Calculated properties

| crystal | space group | system | theory | remark | result |
|---|---|---|---|---|---|
| AgIn(SO4)2 | C2/m, #12 | holes | r²SCAN + SOC | The holes are so heavy that they may hop rather than move in bands, which the calculation assumes | S (300 K, doping 1e+18 cm⁻³) 783 μV K⁻¹; S (300 K, doping 1e+19 cm⁻³) 585 μV K⁻¹; S (300 K, doping 1e+20 cm⁻³) 386 μV K⁻¹; S (300 K, doping 1e+21 cm⁻³) 186 μV K⁻¹ |
| Ti6O | P-31c, #163 | - | r2SCAN | - | resistivity at room temperature with current parallel to a 100 micro-ohm cm; c-axis resistivity at room temperature 87 micro-ohm cm |
| CsErSiS4 | P212121, #19 | - | r²SCAN+rVV10 and r²SCAN | - | elastic modulus c11 62.1 GPa; elastic modulus c12 16.7 GPa; elastic modulus c13 10.8 GPa; elastic modulus c22 79.2 GPa; elastic modulus c23 11.7 GPa; elastic modulus c33 52.3 GPa |
| Rb2LiVO4 | Cmc21, #36 | holes | r²SCAN + SOC | The holes are so heavy that they may hop rather than move in bands, which the calculation assumes | S (900 K, doping 1e+18 cm⁻³) 838 μV K⁻¹; S (900 K, doping 1e+19 cm⁻³) 639 μV K⁻¹; S (900 K, doping 1e+20 cm⁻³) 441 μV K⁻¹; S (900 K, doping 1e+21 cm⁻³) 242 μV K⁻¹ |